Simulation summary

## orthorhombic lanthanum iron oxide (Imma, no. 74)
optB88-vdW+U+SOC results
remark: doubtful: it includes the strain energy of another functional's geometry
total energy with respect to the P4/mbm structure: -27.32 meV/atom